Simulation summary

With r²SCAN molecular dynamics, we obtain for the recoil ejection of SiCl from the surface of Si0.5Ge0.5(100)-(2×1), with one H on each dimer atom, then modified (H replaced by Cl: 1.6 per nm²) (kick along the outward normal to the group SiCl as a whole, which has 3 Si-Ge bonds to the surface and whose Si lies 1.94 Å below the highest atom, 1.22 nm² cell at 0 K, one trajectory after a recoil of 8.05 eV) a perpendicular kinetic energy E⊥ of SiCl at 128.97 fs of 0.75 eV and a perpendicular kinetic energy E⊥ of SiCl at 166.37 fs of 0.49 eV.